DFT results

V3W [No. 63], (001) surface, 8.5 Å thick layer | v2-sregTM | work function 4.92 eV
GaNbZn [No. 129], (001) surface, 13.6 Å thick layer | HISS (remark: doubtful) | work function 4.27 eV
Zr3TaSe8, sheet | PBEsol | work function 5.13 eV
Hf5PtZn4 [P4/mmm], (101) surface, 9.7 Å film | HSE06 | work function 4.14 eV
Au4Ta [No. 139], (110) surface, 4.1 Å thick layer | HSE12s | work function 4.85 eV
L12 Ir3Ta, (311) surface, 3.5 Å thick layer | LDA | work function 4.44 eV
HfSSe, neutral S vacancy in a sheet, 36-atom cell | LDA | work function 5.04 eV
Ag2Au8Sc, slab cut parallel to the (100) plane, approximately 14 Å thick, indexed in the ordered unit cell, with Li on the outermost Ag sites | PBEsol | work function 3.65 eV
Nb2Co3Sn [P63/mmc], (10-10) surface, 8.6 Å film | PBEsol | work function 4.32 eV
AlPt2Sc3 [No. 71], (100) surface, 3.5 Å thick layer | r2SCAN | work function 2.98 eV
CaNiSi2, slab cut parallel to the (11-20) plane, approximately 8 Å thick, indexed in the ordered unit cell, with La on the outermost Ca sites | HSE03+SOC | work function 3.61 eV
BaCoSi2, slab cut parallel to the (100) plane, thickness ≈ 10 Å, indices referred to the ordered cell | PBEsol | work function 3.16 eV